First-principles data

- tetragonal Tl2AlSe2Br(110) surface in #119: r2SCAN+rVV10 IE (semilocal DFT) 5.32 eV, E_vac − E_CBM (semilocal DFT) 3.93 eV
- rhombohedral calcium ruthenium fluoride (CaRuF6) in #148: r2SCAN particle elongation (Gibbs–Wulff construction) 1.14, ECS flatness 1, Wulff area fraction of the main facet family 100 %, average surface energy of the equilibrium crystal shape 0.29 J m⁻², 5 nm particle formation energy -2.801 eV per atom, equilibrium crystal shape (ECS) sphericity Ψ 0.80